First-principles data

When alpha-NaOH (Cmcm) is calculated with r2SCAN+rVV10, the density is 2.17 g/cc, the formation energy ΔE_cp relative to the most competing phases is 12 meV atom⁻¹ and the cohesive energy is 3.56 eV per atom. Measurements on NaOH (Cmcm) find a density of 2.03 g/cm³ and a cohesive energy of 999.75 kJ/mol (enthalpy of atomisation at 298.15 K).
When MgDy4O4Cl6 (R-3m) is calculated with r2SCAN+rVV10 (remark: 4f moments left out), the magnetization M is 0.00 μB/atom.